DFT results

interstitial H near the interface of nitrided SiO2 on Si0.75Ge0.25(110) strained to Si, z = 0.5 Å into a-SiO2 (z = 0 at interface 1), nearest bonded atoms 1 N at q = +1 and 1 Si at q = -1 by HSE06 hybrid DFT (remark: one site in one model; one charge is only metastable; the H stays a proton, with its electrons on the stack's own atoms; this method missed its lab check; includes rebonding) -> vertical CTL from q = 0 to q = +1 with respect to the Si0.75Ge0.25 VBM 0.58 eV, reorganisation energy released in charge state +1 after vertical charge transition from 0 0.82 eV, mass-weighted displacement ΔQ between charge states +1 and 0 4.1 amu^½ Å